Calculated properties

According to r²SCAN, η-Ta2N3(101) (top layer N, then N and N) has a work function of 5.18 eV.